compound; space group; system; method; remark; result
amorphous SiO2 surface with an OH density of 4.1 nm⁻²; -; "reaction O-H* + Hf(OtBu)4 → O-Hf(OtBu)3* + tBuOH (Hf(OtBu)4 = tetrakis(tert-butoxo)hafnium) at a full inhibitor layer of bis(dimethylamino)dimethylsilane (bound by SiMe2(NMe2)2 + H* → SiC4H12N* + C2H7N; 2.1 per nm²), less one molecule per cell,, 1.45 nm² supercell, gas pressure 10 Pa"; transition-state theory on rev-vdW-DF2//r2SCAN+rVV10; "not checked against measurements; crowded by its periodic images; one patch of a glass that a learned potential made; the reference layer relaxed to a lower form; the slab has a lower form; with estimated vibrations"; "log10 of net reaction events per site per second at 150 °C, disregarding competing reactions -3.1; log10 of net reaction events per site per second at 250 °C, disregarding competing reactions -3.6; log10 of net reaction events per site per second at 350 °C, disregarding competing reactions -3.9"
the gas-phase dissociative ionization e⁻ + SnCl(NH2) → Sn(NH2) + Cl⁺ + 2 e⁻; -; -; ωB97M-V//ωB97X-D3(BJ); not checked against measurements; 0 K thermochemical threshold energy 17.09 eV
amorphous-phase InGaZnO4; -; "O atom (bonded to 1 Ga and 2 Zn; 3.16 Å from the defect) at an O vacancy (charge +2; the missing O was bonded to 1 In, 1 Ga and 1 Zn; nearest metals In at 1.7 Å, Zn at 2.1 Å, Zn at 3.0 Å, Ga at 3.1 Å and Ga at 3.4 Å)"; r²SCAN; "not checked against measurements; a learned potential made the glass; includes a lasting rearrangement of the glass; without the cell's charged background, about 0.2 eV higher per unit of positive charge; with the core hole its sign may differ"; "O 1s binding energy shift in the initial-state approximation, relative to the O mean in the pristine film -0.29 eV; O 1s BE shift (initial state only, same atom, defective minus pristine) 0.16 eV"
breakup of the free negative ion SiClBr3⁻ into SiClBr2⁻ and Br fragments; -; -; ωB97M-V//ωB97X-D3(BJ); not checked against measurements; energy of dissociation at 0 K 1.78 eV
monoclinic HfO2; -; nitrogen replacing oxygen neighboring silicon replacing hafnium (NO–SiHf), charge +3, on the O site with 3 Hf at 2.04 to 2.14 Å, atom: N with 2 O at 1.42 to 1.46 Å, 1 Si at 1.82 Å and 1 Hf at 2.55 Å, part of the defect; r2SCAN ΔSCF; such values missed their lab check; "N 1s BE shift referenced to the nitrogen-on-oxygen defect with charge -1 6.92 eV; initial-state component of the N 1s XPS chemical shift, referenced to nitrogen substituting for oxygen in the -1 charge state 6.26 eV; final-state component of the N 1s CLS (vs. N_O with q = -1) 0.66 eV"
gaseous RuI; -; name: ruthenium monoiodide; PBE0-D3(BJ)//ωB97X-D3(BJ); "not checked against measurements; not a one-electron transition, so may not be a spectrum's first strong band; probably a little low, as the bonds to iodine come out too short"; negative-ion vertical detachment energy 1.55 eV
CaRu2P2; I4/mmm, tetragonal; crystal structure from r2SCAN; GGA-PBEsol; -; "Sharvin conductance per unit area through the (001) plane 0.486 ×10¹⁵ S/m²; Sharvin conductance per unit area through the (100) plane 0.380 ×10¹⁵ S/m²; Sharvin conductance per unit area through the (110) plane 0.363 ×10¹⁵ S/m²; Sharvin conductance per unit area through the (101) plane 0.392 ×10¹⁵ S/m²; Sharvin conductance per unit area through the (111) plane 0.372 ×10¹⁵ S/m²"
diamond cubic Si; Fd-3m, cubic; zinc on a lattice site (ZnSi), charge 0, spin 1, about C3v symmetry, nucleus: Si with 3 Si at 2.33 to 2.35 Å and 1 Zn at 2.45 Å, 2.45 Å from the atom with the most spin, mean of 3 alike; HSE06; "the ground state is unsure; sensitive to the k-mesh; the isotropic part lacks core polarization"; "²⁹Si isotropic hyperfine coupling constant -39.7 MHz; ²⁹Si anisotropic HFCC A_aniso (A∥ = A_iso + 2A_aniso) -15.6 MHz"